DFT (r2SCAN) run on W4Mo3 intermetallic [C2/m] finished: plasma frequency ωp = 7.25 eV, r.m.s. Fermi speed = 8.49 ×10⁵ m/s, figure of merit ρ0λ = 8.31 ×10⁻¹⁶ Ω m², minimum plasma frequency = 7.06 eV, ωp,max = 7.37 eV, ρ × λ (best axis) = 8.12 ×10⁻¹⁶ Ω m²
r2SCAN+rVV10 run on ZnY6Te3Se2 [C2/m] finished: density of states at the Fermi level with spin-orbit coupling = 0.35 per eV per atom
hybrid DFT (HSE06) run on Rb4AgAuSb2 (rubidium silver gold antimonide) [C2/m] finished: calculated band gap = 1.7 eV
r2SCAN+rVV10 run on C17H12Cl2N2O2Pb [P-1] finished: dNN(H–C) = 1.08 Å, dNN(C–O) = 1.26 Å, dNN(N–C) = 1.34 Å, C–C nearest-neighbor distance = 1.38 Å, dNN(C–Cl) = 1.74 Å, dNN(H–Cl) = 2.43 Å